| compound | space group | case | observed | method | remark | ionisation energy [eV] |
|---|---|---|---|---|---|---|
| Ti2PdS6 | P-1, No. 2 | atomically thin sheet, N = 3 layers | - | rev-vdW-DF2 | - | 5.73 |
| CsZnInP2 | C2/m, No. 12 | (010) face, 8.3 Å slab | - | LDA | - | 3.69 |
| hexagonal CdSe | - | (10-10) face, 14.9 Å slab | CdSe (wurtzite, P63mc): ionisation energy = 6.5 eV | HSE06@PBE | - | 6.23 |
| MnTeMoO6 | - | atomically thin sheet | - | HSE06 | - | 7.76 |
| Zn4STe3 | I-42m | (100) surface, 14.7 Å film | - | HSE12s | - | 5.01 |
| GaSiO3 | P-31m, No. 162 | (10-11) face, 10.1 Å slab | - | LDA | - | 7.18 |
| ordered Mg0.4Cd0.6Se0.4Te0.6 | Cm, No. 8 | (010) face, 6.7 Å slab | - | HSE06 | - | 6.03 |
| GaAl2N3 | I-4m2, No. 119 | (100) face, 9.4 Å slab | - | AM05 | - | 5.50 |
| Rb2K2CdP2 | R-3m, No. 166 | (11-20) face, 14.5 Å slab | - | PBEsol | - | 2.74 |
| LiLaAg2P2 | - | (10-10)-oriented film, approximately 15 Å thick, indexed in the unit cell of the ordered structure | - | PBEsol | - | 4.57 |
| Pt3TeS2Se3 | Cm | sheet, 2 layers | - | rVV10 | doubtful | 4.96 |
| LiC2HO2 | P-1, No. 2 | (010) face, 14.1 Å slab | - | PBEsol | - | 6.29 |